crystal; space group; functional; Heyd–Scuseria–Ernzerhof (HSE06) energy gap Eg [eV]
CrLu₃O₆; No. 148; HSE06; 4.89
MnCoSe₂; No. 26; HSE06; 1.97
Ni₈Cs₉O₁₇; No. 44; HSE06; 3.12
VTlCl₃; No. 194; HSE06; 3.48
FeCsO₂; No. 122; HSE06; 4.77